First-principles data

Measurements on MnAl3 (phase not stated) find a formation enthalpy of -15.3 kcal/mol (298 K). We ran DFT-r2SCAN on tetragonal MnAl₃ (No. 136) and found that its heat of formation is -0.13 eV per atom.
When CsBaUCl6 (P-31c) is calculated with r2SCAN+U, the heat of formation is -2.46 eV per atom.
We ran r2SCAN+rVV10 on monoclinic RbCl₄F (No. 15) and found that its heat of formation is -1.10 eV per atom.
When CaGaSn (P63/mmc) is calculated with DFT-r2SCAN, the heat of formation is -0.59 eV per atom.